Computed values

- orthorhombic ZnMnSiO4 (010) (Cmcm, orthorhombic), a half-occupied layer of O termination above Zn, from the bulk band edges: HSE06 VBM depth below vacuum 7.62 eV
- cubic Lu2O3: r2SCAN ΔE_hull 0.0 meV/atom, crystal binding energy relative to isolated atoms 7.30 eV per atom, crystallographic density Dx 9.51 g/cc; vs measured: density 9.42 g/cm³ (theoretical density)
- orthorhombic La5NiGa2 (100) (Pbam, orthorhombic), La termination above La and Ga: r2SCAN specific surface energy 0.80 J/m2
- CdZnTe2 (Cm), Te on Cd's site, site 2a at 0 0 0, in the growth that favours it most: r2SCAN+rVV10 with HSE06 band edges (remark: further charges may be stable) formation energy E_f of the defect with charge +2 for a Fermi level at the top of the valence band 0.94 eV, formation energy E_f of the defect with charge +1 for a Fermi level at the top of the valence band 1.01 eV, formation energy E_f of the defect with charge 0 for a Fermi level at the top of the valence band 1.34 eV, formation energy E_f of the defect with charge -1 for a Fermi level at the top of the valence band 2.67 eV, formation energy E_f of the defect with charge -2 for a Fermi level at the top of the valence band 3.88 eV
- monoclinic Ag3BiTe4 (100) (C2/m, monoclinic), a half-occupied layer of Ag termination above Te: r2SCAN+rVV10 specific surface energy 0.53 J/m2
- monoclinic BiBO3 (P2_1/c, monoclinic), Be dopant on a B site, in the growth that favours it most: r2SCAN with HSE06 band edges (remark: further charges may be stable) midgap formation energy 0.16 eV
- hexagonal Tb6FeSb2 (10-10) (P-62m, hexagonal), Tb termination above Sb: r2SCAN+rVV10 (remark: 4f moments left out) atom-projected moment m of the Fe atoms closest to the surface 2.57 Bohr magnetons
- diamond (C), interstitial W atom, in the growth that favours it most: r2SCAN with HSE06 band edges midgap formation energy 23.03 eV
- Cu2GaAlSe2S2 (C2), (11-1) surface, ending in Cu over Se, from the bulk band edges: HSE06 VBM depth below vacuum 5.93 eV
- ZrSe3 (Cmcm), (110) surface, ending in Se over Se and Zr: r2SCAN+rVV10 specific surface energy 0.37 J/m2
- filled skutterudite LaRu4As12 (Im-3, cubic): r2SCAN minimum Ru–As interatomic distance 2.46 angstrom, minimum La–As interatomic distance 3.26 angstrom
- tetragonal Al2BiSb (110) (I-42d, tetragonal), Al2BiSb termination above Al2BiSb, from the bulk band edges: r2SCAN+rVV10 VBM depth below vacuum 4.77 eV
- hexagonal Zr5Sb3P (0001) (P6_3/mcm, hexagonal), a half-occupied layer of Zr2P termination above Zr3Sb3: r2SCAN specific surface energy 1.24 J/m2
- monoclinic LaInGeS4 (P2_1, monoclinic), Ge vacancy: r2SCAN+rVV10 with HSE06 band edges transition level ε(-/2-) measured from the VBM 0.56 eV, transition level ε(-/2-) measured down from the CBM 1.61 eV
- Ba2ScSbO6 (Fm-3m), K on Ba's site: r2SCAN with HSE06 band edges (remark: further charges may be stable) acceptor ionization energy (0/-) 0.53 eV, transition level ε(0/-) measured down from the CBM 4.81 eV
- trigonal GaAlN2 (P3m1, trigonal), C dopant on a N site, site 1b at 1/3 2/3 0.87: r2SCAN with HSE06 band edges emission FWHM at 300 K for electron capture in charge state 0 0.47 eV